Computed values

Compound & Space group & System & Functional & Remark & Result & expt. \\
\hline
β-MgPd₃ & Pm3̄m & lattice fixed to that of TiPd₃ & LDA+SOC & - & DOS within ~0.2 eV of EF 0.913 states/eV per atom; average Fermi velocity 3.446 10⁵ m/s & - \\
AlB2-type NbB₂ & P6/mmm & - & WC & - & DOS within ~0.2 eV of EF 0.336 states/eV per atom; average Fermi velocity 8.266 10⁵ m/s & - \\
NaTl-type LiZn & Fd-3m & - & DFT (PBEsol) & - & DOS within ~0.2 eV of EF 0.304 states/eV per atom; average Fermi velocity 10.16 10⁵ m/s; unscreened plasma energy averaged over polarisation directions 7.930 eV; direction-averaged resistivity scaling figure of merit (ρ0λ) 8.388 10⁻¹⁶ Ω m² & - \\
hexagonal Al1 Cu1 & P6̄m2 & - & r2SCAN meta-GGA & - & DOS within ~0.2 eV of EF 0.222 states/eV per atom; average Fermi velocity 8.611 10⁵ m/s; unscreened plasma energy averaged over polarisation directions 6.079 eV; Drude ħω_p (ab-plane component) 6.014 eV; ωp ∥ c 6.209 eV; direction-averaged resistivity scaling figure of merit (ρ0λ) 13.94 10⁻¹⁶ Ω m² & - \\
H-phase Ti₂CS & - & - & DFT (PBE) & - & DOS within ~0.2 eV of EF 0.244 states/eV per atom & - \\
antifluorite Mg₂Sn & - & at 3 GPa & DFT (PBE) & doubtful & DOS within ~0.2 eV of EF 0.067 states/eV per atom & - \\
cubic Ag1 Mg1 Sn1 & F4̄3m & lattice fixed to that of MgCuSn & DFT-LDA & - & DOS within ~0.2 eV of EF 0.306 states/eV per atom; average Fermi velocity 11.02 10⁵ m/s & - \\
cubic Laves phase HfW₂ & - & - & TPSS & - & DOS within ~0.2 eV of EF 0.407 states/eV per atom & - \\
LaP & P63/mmc & - & DFT (PBEsol) & - & DOS within ~0.2 eV of EF 0.136 states/eV per atom; arithmetic mean of the Voigt and Reuss shear moduli 36.46 GPa; VRH Young's modulus 93.51 GPa; elastic tensor component C11 114.1 GPa; elastic tensor component C12 53.03 GPa; elastic tensor component C13 39.10 GPa & - \\
hcp Ti & - & at 10 GPa & SCAN & - & DOS within ~0.2 eV of EF 0.857 states/eV per atom; average Fermi velocity 3.135 10⁵ m/s & - \\
famatinite Cu3SbS4 & I-42m & at 8 GPa & DFT (PBE) & - & DOS within ~0.2 eV of EF 0.182 states/eV per atom & - \\
LuAuGe & P63mc & - & revPBE & doubtful & DOS within ~0.2 eV of EF 0.136 states/eV per atom & - \\
hexagonal Mo1 N3 Ta2 & P6̄m2 & - & r2SCAN meta-GGA & - & DOS within ~0.2 eV of EF 0.373 states/eV per atom & - \\
Sm-type Li & - & +2.25% [112̄0]/[0001] shear strain & revPBE & - & DOS within ~0.2 eV of EF 0.498 states/eV per atom; average Fermi velocity 7.797 10⁵ m/s & - \\
tetragonal Na1 Sn1 & P4/mmm & lattice fixed to that of NaBi & rev-vdW-DF2 & doubtful: the k-mesh, or the interpolation on it, may be too coarse & DOS within ~0.2 eV of EF 0.513 states/eV per atom & - \\
face-centered cubic Pt & - & - & DFT (PBE) & - & DOS within ~0.2 eV of EF 1.873 states/eV per atom; average Fermi velocity 4.070 10⁵ m/s; unscreened plasma energy averaged over polarisation directions 8.545 eV; direction-averaged resistivity scaling figure of merit (ρ0λ) 3.565 10⁻¹⁶ Ω m² & plasma energy 5.15 eV (fcc, optical) \\
D022 InPd₃ & - & - & DFT (PBE) & - & DOS within ~0.2 eV of EF 0.427 states/eV per atom; average Fermi velocity 6.177 10⁵ m/s & - \\
hexagonal C2 Mo1 Si1 & P6₃mc & - & DFT (PBEsol) & - & DOS within ~0.2 eV of EF 0.352 states/eV per atom; arithmetic mean of the Voigt and Reuss shear moduli 102.5 GPa; VRH Young's modulus 266.6 GPa; elastic tensor component C11 377.9 GPa; elastic tensor component C12 154.1 GPa; elastic tensor component C13 124.0 GPa & - \\
Heusler TiNi₂Sn & - & lattice fixed to that of ScNi₂Sn & MS2 & - & DOS within ~0.2 eV of EF 0.640 states/eV per atom; average Fermi velocity 3.461 10⁵ m/s; largest on-site spin moment 0.000 μ_B & - \\
C54 TiSi₂ & Fddd & at 4 GPa & DFT (PBE) & - & DOS within ~0.2 eV of EF 0.366 states/eV per atom & - \\
tetragonal O2 Rb1 & I4/mmm & lattice fixed to that of BaO₂ & PBE+D3 & - & DOS within ~0.2 eV of EF 1.918 states/eV per atom; average Fermi velocity 1.033 10⁵ m/s; elastic tensor component C11 69.19 GPa; elastic tensor component C12 75.55 GPa; elastic tensor component C13 9.36 GPa; elastic tensor component C33 74.25 GPa & - \\
hexagonal Ag1 Li1 & P6̄m2 & - & DFT (PBE) & - & DOS within ~0.2 eV of EF 0.320 states/eV per atom; average Fermi velocity 9.932 10⁵ m/s; unscreened plasma energy averaged over polarisation directions 7.380 eV; Drude ħω_p (ab-plane component) 7.663 eV; ωp ∥ c 6.779 eV; direction-averaged resistivity scaling figure of merit (ρ0λ) 9.665 10⁻¹⁶ Ω m² & - \\
rhombohedral Ag1 Sb1 Te2 & R3̄m & - & DFT (PBEsol) & doubtful & DOS within ~0.2 eV of EF 0.255 states/eV per atom & - \\
vacancy-ordered double perovskite Rb₂WCl₆ & - & - & LAK & - & DOS within ~0.2 eV of EF 1.302 states/eV per atom & - \\